h-BN (P63/mmc), C on N's site next to C on N's site, at the measured lattice, charge -1, spin 1/2, about C2v symmetry, nucleus: B with 3 N at 1.43 to 1.46 Å, 2.91 Å from the atom with the most spin, mean of 2 alike by r2SCAN on HSE06 geometries → ¹¹B nuclear quadrupole coupling eQV_zz/h 3.72 MHz, ∫(ρ↑ − ρ↓) dV over the atom's Voronoi cell -0.002 electrons